Within HSE06-D3(BJ)//r2SCAN+rVV10, the reaction [C2F3O2]* + MoCl5 → Cl* + [C2F3O2]MoCl4 at a full inhibitor layer of CF3COOH (bound by CF3COOH + OH* → C2O2F3* + H2O; 3.4 per nm²) on a-SiO₂ with a surface OH coverage of 4.1 per nm² (supercell area of 1.45 nm²) (remark: not checked against measurements; one patch of a glass that a learned potential made; the slab has a lower form) is found to have a transition-state energy (relative to the separated reactants) of 1.35 eV, an activation barrier (from the adsorbed state) of 1.91 eV, a reaction energy (from the separated reactants to the adsorbed products) of 0.04 eV and a reaction energy (from the separated reactants to the separated products) of 0.27 eV.
Within ωB97M(2)//PBE0-D3(BJ), the gas-phase reaction TeHPh → TeH + Ph (remark: not checked against measurements; spin-orbit coupling is treated only roughly) is found to have a bond dissociation enthalpy at 298 K of 271.5 kJ/mol.
Within r2SCAN with HSE06 band edges, B_Hf in ferroelectric orthorhombic hafnium oxide (chemical potentials referenced to the elemental phases) (remark: not checked against measurements) is found to have a formation energy with Fermi level in mid gap of 5.59 eV and a most stable charge with Fermi level in mid gap of -1 e.
an unsupported 3-cation-layer slab model of the brookite TiO₂ (100) surface (Miller indices referred to a 9.2 × 5.4 × 5.1 Å cell, clean surface) was studied in one-shot HSE06 on r2SCAN+rVV10 orbitals and geometries (remark: not checked against measurements), where its surface energy (mean of both faces) equals 1.0 J/m².
The reaction Hf(NMe2)4 → C8H23HfN4* + H* (by C-H scission; Hf(NMe2)4 = tetrakis(dimethylamido)hafnium) at a full inhibitor layer of 3-hexyne (bound by hexyne → C6H9* + ½ H2; 3.3 per nm²) on Mo (110), bare (10 Pa gas pressure, 1.54 nm² cell) was studied in transition-state theory on optB88-vdW//r2SCAN+rVV10 (remark: not checked against measurements; a product has no bond to the surface, and might desorb; with estimated vibrations), where its log10 of the reverse rate constant in s⁻¹ (250 °C) equals -2.5.
the •Si≡O3 defect near the interface of SiO₂ on Si-strained Si₀.₇₅Ge₀.₂₅(001) (3.6 Å into the amorphous SiO2 from interface 2, total charge 0, reaction: Si• + HF → Si-F + H) was studied in RPBE (remark: one path at one site in one model; the released atom ends up bonded, not free; not checked against measurements), where its energy of the initial state relative to the neutral dangling bond alone and HF in the gas equals -0.05 eV, its energy of the transition state relative to the neutral dangling bond alone and HF in the gas equals 0.86 eV and its reaction energy from separated reactants to separated products equals -0.68 eV.
Within rev-vdW-DF2, NH2 adsorbed on Ir(111) precovered with 13.6 F per nm² (1.03 nm² cell) is found to have a net Bader charge on the adsorbate of 0.00 e, a work function change on adsorption of -0.44 eV and a highest harmonic wavenumber of the adsorbate of 3201 cm-1.
Within ωB97M-V/C-PCM//B3LYP-D4, F⁻-induced Si–O bond scission in the SiO₂ model cluster Si(OSiH₃)₂F-OSiH₃ in water (3 additional explicit H₂O, etchant at 1 mol L⁻¹, alternative pathway (associative) rather than the lowest found) (remark: this method missed its lab check) is found to have a Gibbs energy barrier at 25 °C (largest rise from the reactants or any minimum reached first) of 80.7 kJ/mol.
Within r2SCAN+rVV10, an MFM capacitor at V = 0 (film: Pca21 HfO₂ (001), both electrodes: IrO₂ (100) with O termination) (8 cation planes thick, rutile IrO2 strained to fit the film, abrupt single-domain model, polarization counted from cubic fluorite) (remark: not checked against measurements; the film became distorted at an interface) is found to have a mean out-of-plane polar cation-anion offset in the bulk of 0.29 Å.
the deprotonation of [Ru(C₆H₅O₂)(H₂O)₄]²⁺ in water to give [Ru(C₆H₄O₂)(H₂O)₄]⁺ and H⁺ (ligand, in any protonation state: catecholate) was studied in r2SCAN-D4/SMD//B3LYP-D4 with no outer waters and a literature proton hydration energy (remark: the same calculation in ωB97M-V/SMD missed its lab check; the method's mean absolute error on like measurements is 4.0 log units), where its pKa at 25 °C equals -5.2.
S_ads on the Se surface of free-standing monolayer 2H-MoSSe (Janus) was studied in rev-vdW-DF2 (remark: such values missed their lab check), where its transition level above valence band (0/-1) equals 1.87 eV, its transition level below conduction band (0/-1) equals -0.25 eV and its transition level relative to the vacuum level (0/-1) equals -3.99 eV.
Within r2SCAN+rVV10, the band of the bend of OH bonded to Al (mixed with the torsion of OH2 bonded to Al; the higher in wavenumber of 2 such; 5 modes per cell) on AlN(0001) with three OH and one H₂O per four surface Al atoms (one adsorbate on each) (simulation cell of 1.0 nm²) (remark: the slab has an unscreened polarization field; noisy force constants) is found to have a harmonic wavenumber (intensity-weighted mean) of 925 cm-1 and a harmonic wavenumber with D in place of H of 677 cm-1.